Task: estimate the rev-vdW-DF2//r2SCAN+rVV10 result for the reaction Ru(tmm)(CO)3 → Ru(tmm)(CO)2* + CO (Ru(tmm)(CO)3 = tricarbonyl(trimethylenemethane)ruthenium) at a full inhibitor layer of butanethiol (bound by BuSH → C4H9S* + H*; 0.8 per nm²) on bare noncrystalline HfO2 (1.19 nm² supercell) (remark: not checked against measurements; one patch of a glass that a learned potential made).
Answer: final-state energy with products adsorbed, relative to reactants at infinite separation 0.44 eV and reaction energy from the separated reactants to the separated products 0.80 eV

Task: estimate the HSE06-D3(BJ)//r2SCAN+rVV10 result for the reaction Ru(tmm)(CO)3 → Ru(tmm)(CO)2* + CO (Ru(tmm)(CO)3 = tricarbonyl(trimethylenemethane)ruthenium) at a full inhibitor layer of 1,3-diisopropylimidazol-2-ylidene (bound by IiPr + H* → C9H17N2*; 0.7 per nm²) on amorphous SiO2 surface with an OH density of 4.1 nm⁻² (1.45 nm² supercell) (remark: not checked against measurements; one patch of a glass that a learned potential made; the slab has a lower form).
Answer: final-state energy with products adsorbed, relative to reactants at infinite separation 0.14 eV and reaction energy from the separated reactants to the separated products 0.45 eV

Task: estimate the r2SCAN+rVV10 result for the reaction Hf(MeCp)2Me2 → Hf(MeCp)2Me* + Me* (Hf(MeCp)2Me2 = dimethylbis(methylcyclopentadienyl)hafnium) at a full inhibitor layer of butanethiol (bound by BuSH → C4H9S* + ½ H2; 6.1 per nm²) on bare Cu(111) (1.48 nm² cell) (remark: not checked against measurements; a product has no bond to the surface, and might desorb; a surface atom is drawn up, over an unknown barrier).
Answer: final-state energy with products adsorbed, relative to reactants at infinite separation 2.23 eV

Q: What does optB88-vdW//r2SCAN+rVV10 give for the reaction [C4H9S]* + AlHMe2 → Me* + [C4H9S]AlHMe (AlHMe2 = hydridodimethylaluminium) at a full inhibitor layer of butanethiol (bound by BuSH → C4H9S* + ½ H2; 5.6 per nm²) on bare TiN(100) slab (1.78 nm² supercell) (remark: not checked against measurements; other bonds change too; the reference layer relaxed to a lower form)?
A: The reaction energy from the separated reactants to the separated products is 1.31 eV.

Task: estimate the r2SCAN+rVV10 result for the reaction Hf(NMe2)4 → Hf(NMe2)3* + NMe2* (Hf(NMe2)4 = tetrakis(dimethylamido)hafnium) at a full inhibitor layer of benzenethiol (bound by PhSH → C6H5S* + ½ H2; 1.9 per nm²) on bare Ru(0001) (1.57 nm² cell) (remark: not checked against measurements; the inhibitors move aside, over an unknown barrier).
Answer: final-state energy with products adsorbed, relative to reactants at infinite separation -0.08 eV

Q: What does r2SCAN+rVV10 give for the reaction HfI4 → HfI3* + I* at a full inhibitor layer of butanethiol (bound by BuSH → C4H9S* + ½ H2; 6.1 per nm²), less one molecule per cell, on bare W(110) (1.48 nm² cell) (remark: not checked against measurements; the inhibitors move aside, over an unknown barrier; the reference layer relaxed to a lower form)?
A: The final-state energy with products adsorbed, relative to reactants at infinite separation is -0.02 eV.

Q: What does rev-vdW-DF2//r2SCAN+rVV10 give for the reaction Ru(EtCp)* + H2 → RuH* + EtCpH on Si(100)-(2×1), with one H on each dimer atom, carrying the product of Si-H* + Ru(EtCp)(dmpd) → Si-Ru(EtCp)* + Hdmpd (1.18 nm² supercell) (remark: not checked against measurements; other bonds change too; the reference surface relaxed to a lower form)?
A: The final-state energy with products adsorbed, relative to reactants at infinite separation is -1.04 eV, the reaction energy from the separated reactants to the separated products is 1.36 eV and the byproduct desorption energy, E_des is 2.40 eV.